Task: estimate the HSE06 on r2SCAN geometries result for an O vacancy (charge +1; the missing O was bonded to 1 Ga and 2 Zn; nearest metals Ga at 1.8 Å, Zn at 2.0 Å, Zn at 2.2 Å, Zn at 3.0 Å and Ga at 3.6 Å) in low-density amorphous InGaZnO4 (5.24 g/cm³) (remark: not checked against measurements; a learned potential made the glass; this form is never the stable one in HSE06).
Answer: overall ESR hyperfine broadening from In, Ga and H nuclei (standard deviation σ) 55.0 mT, residual In, Ga and H hyperfine-induced ESR width without the dominant nucleus (SD of the full spectrum about its centre) 7.3 mT and spin participation ratio (as a fraction of a cell of about 170 atoms) 0.039

Q: What does r2SCAN ΔSCF on r2SCAN+rVV10 geometries give for a surface Co atom (bonded to 7 Si, and to Cl of the adsorbate; 0.5 Å below the adsorbate-free surface's top heavy atom) beside reacted WCl5 (split into Cl2W (on Co and Si), 2 × Cl (on Si) and Cl (on Co and Si)) on adsorbate-free CoSi2(111) cut to expose an intact Si-Co-Si sandwich layer (coverage 0.91 per nm²) (remark: its lab check passed, but had no case like this; other products may be lower)?
A: The Co 2p3/2 CLS relative to the substrate component is -0.20 eV, the Co 2p3/2 BE shift from the substrate line (initial-state part only) is -0.06 eV and the final-state contribution to the Co 2p3/2 core-level shift relative to the substrate peak is -0.14 eV.

Q: What does r2SCAN give for F at the Rh Σ11 (113) symmetric tilt GB with [1-10] tilt axis (fcc) (one solute atom per 0.84 nm²) (remark: only its sign was checked against measurements)?
A: The Rice-Wang embrittlement energy per solute atom, signed negative for embrittlers and positive for cohesion enhancers, solute not redistributed after cleavage is -2.52 eV and the ΔW_sep (solute at its as-cleaved surface site) is -0.48 J/m².

Task: estimate the PBE0-D3(BJ) result for the gas-phase reaction Zn(NMe2)2 → ZnH(NMe2) + MeN=CH2 (remark: not checked against measurements).
Answer: ΔH‡_298K for a single step 173.6 kJ mol⁻¹ and ΔS^‡ for one step at 298 K, 1 bar 7 J/(mol K)

Task: estimate the r2SCAN with semicore states result for an O atom (bonded to 2 In and 1 Zn at 1.95 to 2.20 Å) in amorphous 2:1:2 indium-gallium-zinc oxide (defect-free, quenched sample 3) (remark: such values missed their lab check; a learned potential made the glass).
Answer: nuclear quadrupole coupling constant C_Q of ¹⁷O 4.91 MHz

Task: estimate the RPBE result for the Σ13 (510)[001] STGB of CsCl-type RuAl (remark: not checked against measurements).
Answer: work of separation (W_sep) 3.47 J/m²

Task: estimate the rev-vdW-DF2 result for the reaction 3 Ir(C2H4)2Cp(g) + SiHCl3(g) + 5/2 H2(g) → Ir3Si(s) + 3 CpH(g) + 6 C2H4(g) + 3 HCl(g) (remark: this method missed its lab check, putting depositions too far uphill).
Answer: electronic contribution to the reaction energy 0.54 eV, free energy change of the reaction at 200 °C, 1 bar of each gas -3.91 eV, free energy change of the reaction at 300 °C, 1 bar of each gas -4.81 eV and free energy change of the reaction at 400 °C, 1 bar of each gas -5.68 eV

Task: estimate the transition-state theory on rev-vdW-DF2//r2SCAN+rVV10 result for tricarbonyl(2,3-dimethylbutadiene)ruthenium adsorbed on a full inhibitor layer of acetic acid (bound by AcOH + NH2* → C2H3O2* + NH3; 4.3 per nm²), less one molecule per cell, on amorphous Si3N4 with 4.3 NH2 and 4.3 NH per nm² (1.16 nm² cell) (remark: not checked against measurements; one patch of a glass that a learned potential made; the slab has a lower form; with estimated vibrations).
Answer: activation energy for molecular desorption from the Arrhenius equation at 250 °C 0.57 eV, base-10 logarithm of the rate constant for desorption of the intact molecule in s⁻¹ at 150 °C 11.6 and base-10 logarithm of the rate constant for desorption of the intact molecule in s⁻¹ at 250 °C 13.0